First-principles data

At the DFT-HSE06 level, interstitial hydrogen near the Si₄O₅N₂/Si(001) heterointerface (5.5 Å into the Si from interface 1, bonded to 2 Si at charge +1, bonded to 1 Si at charge -1) (remark: one site in one model; a metastable level; its depth differs with its charge; this method missed its lab check; includes rebonding) shows a vertical charge transition level above the Si VBM (charge -1 → 0) of 0.43 eV, an E(q = 0, geometry of q = -1) − E(q = 0, relaxed geometry) of 0.33 eV and a mass-weighted displacement ΔQ between charge states 0 and -1 of 4.9 amu^½ Å.
At the DFT-HSE06 level, a Pb-type Si dangling bond (•Si≡Si3) near the interface between Si(001) and nitrided SiO₂ (1.4 Å into the Si from interface 1) (remark: one site in one model; one charge is only metastable; this method failed its lab check) shows a vertical charge transition level above the Si VBM (charge +1 → 0) of 0.26 eV, an E(q = 0, geometry of q = +1) − E(q = 0, relaxed geometry) of 0.33 eV and a mass-weighted displacement ΔQ between charge states +1 and 0 of 2.6 amu^½ Å.
According to DFT-HSE06, a Si dangling bond (backed by three Si) near the interface of HfO2/nitrided SiO2 on Si(001) (0.5 Å into the Si from interface 4, the lower (001) face of Si against SiO2) (remark: one site in one model; this method failed its lab check; includes rebonding) has a vertical charge transition level above the Si VBM (charge +1 → 0) of 0.26 eV, an E(q = 0, geometry of q = +1) − E(q = 0, relaxed geometry) of 0.25 eV and a mass-weighted displacement ΔQ between charge states +1 and 0 of 3.9 amu^½ Å.